Calculated properties

Calculations on gaseous GeCl2(NCMe) (name: (acetonitrile)dichlorogermanium) with binary-encounter-Bethe (BEB) theory on Hartree-Fock orbitals with an ωB97M-V threshold (remark: this method missed its lab check) yield a maximum total electron-impact ionization cross section of 15.9 Å². With HSE06 on r²SCAN geometries, we obtain for BP (F-43m) with a substitutional tin concentration of 1.3×10²¹ cm⁻³ (3.12% of the boron sublattice) (periodic dopants in the neutral charge state, lattice vectors of the r2SCAN-relaxed undoped host, spin-orbit effects omitted) (remark: this method missed its lab check) a m*_opt (undoped host, rigid bands, same electron concentration) of 0.410 m_0 and an unscreened plasmon energy of the undoped host at matched electron density in the rigid-band approximation (RBA) of 2.12 eV. With RPBE//rev-vdW-DF2, we obtain for the elementary step CH2OH* → CHOH* + H* on the Si-terminated ZrSi2(021) surface, axes c < a < b a forward activation barrier from the adsorbed reactant of 1.33 eV. Calculations on the reaction Hf(C2H5)4* → Hf vacancy + Hf(C2H5)4(g) at a top Hf atom (originally bonded to 6 F) on HfF4(-111) (periodic surface cell, 1.78 nm² in area) with HSE06-D3(BJ)//r²SCAN+rVV10 (remark: not checked against measurements) yield an energy change on desorption of the etch product of 1.99 eV. Calculations on Si impurity at the fcc Cu Σ9 (114)[1-10] symmetric tilt GB (solute in place of Cu, solute density per area 0.92 nm⁻²) with r2SCAN (remark: a lower structure may exist) yield a minimum Si–Cu separation of 2.40 Å, a Bader charge qB of the Si impurity of 0.11 e and a change in grain boundary normal expansion with respect to the clean boundary of 0.01 Å. With r²SCAN+rVV10 on rev-vdW-DF2 geometries, we obtain for an ordered monolayer of the thiol C12H10S (R-SH → RS* + ½ H2, R = biphenyl-4-yl) on bare Co(0001) substrate (4.76 molecules per square nanometre, with 2 in the computational cell) (remark: not checked against measurements; uncertain by about 0.2 μB) a change in spin moment of the ferromagnetic slab upon adsorption of -0.1 μB per molecule. Calculations on cubic ZnS (F-43m) doped with Cl on 3.12% of the S sites (8.0×10²⁰ cm⁻³) (periodic dopants in the neutral charge state, lattice vectors of the r2SCAN-relaxed undoped host, spin-orbit effects omitted) with TASK on r²SCAN geometries (remark: not checked against measurements; the sampled k-points may miss some valleys) yield a Fermi level relative to the conduction band minimum of 0.840 eV. Calculations on gaseous YCl2(NMe3) (name: dichloro(trimethylamine)yttrium) with ωB97M-V//ωB97X-D3(BJ) (remark: not checked against measurements) yield an adiabatic electron affinity of 0.61 eV. With RPBE on r²SCAN+rVV10 geometries, we obtain for a short-circuited metal-ferroelectric-metal stack of orthorhombic Pca2_1 HfO2(001) with NiO2-terminated LaNiO3(001) on both sides (8 cation layers thick, cubic perovskite LaNiO3 electrodes strained to the film, abrupt single-domain model, P relative to cubic fluorite) (remark: the same calculation in HSE06 missed its lab check; the electrode is strained by up to 6.6%; an electrode reconstructed; sensitive to spin; a band edge is near the Fermi level in r2SCAN+rVV10, so carriers may spill into the film) an electron Schottky barrier height with polarization pointing away from the interface of 4.40 eV, a Schottky barrier for electrons ΦBn (P toward the contact) of 4.35 eV, a hole barrier height for polarization directed away from the interface of 0.14 eV and a hole SBH at the interface on the head side of the polarization vector of 0.20 eV. Calculations on vacancy-assisted Zn migration in columbium carbide (NbC) [Fm-3m] (substituting for Nb, as a complex with a vacant Nb site) with optB86b-vdW on r²SCAN geometries (remark: not checked against measurements) yield an impurity–vacancy binding energy (positive if attractive) of -0.07 eV. With r²SCAN ΔSCF on r²SCAN+rVV10 geometries, we obtain for a surface Ru atom (bonded to 9 Ru, and to C and Mo of the adsorbate; level with the adsorbate-free surface's top heavy atom) beside intact adsorbed Mo(C6H6)2 on adsorbate-free Ru(0001) (at a coverage of 0.99/nm²) (remark: its lab check passed, but had no case like this; partly dissociated, with a bond stretched by over 18%; at best metastable, as a reacted form is lower) a Ru 3d5/2 core-level binding energy relative to EF (calibrated against one experimental peak) of 279.62 eV, a ΔBE(Ru 3d5/2) vs. the substrate peak of -0.38 eV, a Ru 3d5/2 core-level shift excluding final-state screening, relative to the same line of the substrate of -0.31 eV and a final-state term of ΔEB(Ru 3d5/2) relative to the substrate peak of -0.07 eV. With a collision-limit estimate on r²SCAN-D4//PBE0-D3(BJ) with Lindemann falloff, we obtain for the gas-phase reaction Ni(PF3)4 → Ni(PF3)3 + PF3 (remark: not checked against measurements) a decadic logarithm of the maximum rate coefficient in s⁻¹ at 300 °C in 100 Pa of N2 of 4.1.